Simulation summary

r²SCAN with HSE06 band edges gives TiScSbO₆ (P-31c) (remark: With the donors and the acceptors in one growth, its two limits cross, so at every Fermi level some native defect's formation energy is below zero, and by these energies the crystal would disorder or decompose in that growth) a p-type doping limit above the VBM of 2.40 eV and an n-type pinning energy below the conduction band minimum of 1.60 eV.